Computed values

LAK on r²SCAN geometries gives a hydroxyl's H at interstitial H (charge +1) in non-crystalline Ga-Zn oxide of metal composition Ga:Zn = 1:2 (remark: such values missed their lab check, which had only other elements; a learned potential made the glass; most sites include a lasting rearrangement of the glass) an average absolute value of C_Q(²H) across 8 sites of 0.255 MHz, a min. absolute ²H QCC (C_Q, 8 sites) of 0.185 MHz, a maximum magnitude of the ²H quadrupolar coupling constant C_Q over 8 sites of 0.289 MHz and a 1σ spread in the magnitude of C_Q(²H) across 8 sites of 0.037 MHz.

DFT (PBEsol) gives cluster of 6 Bi atoms on W(110) (lowest form found, unreacted with the surface) (remark: the same calculation in r2SCAN+rVV10 missed its lab check) a binding energy per atom relative to isolated adatoms (positive = bound) of -0.01 eV, a ΔE for detaching one adatom to infinite separation on the surface of 0.22 eV, an E<sub>bind</sub> per atom, free-atom reference (positive = stable) of 4.64 eV and an energy to split into supported clusters of 3 and 3 atoms of 0.37 eV.